Compound & Space group & Functional & Layer net moment [μB per formula unit] & Layer thickness between outermost nuclei [Å] & Layer spacing in the crystal [Å] & Shortest contact between layers [Å] \\
\hline
MgCr$_2$F$_{12}$ & P-1, #2 & r2SCAN+U+rVV10 & 2 & 6.56 & 8.80 & 2.74 \\